DFT results

ordered Sc0.75Al0.25N (I4/mmm) by GGA-PBEsol (remark: without LO-TO splitting) → highest zone-center phonon 596 cm⁻¹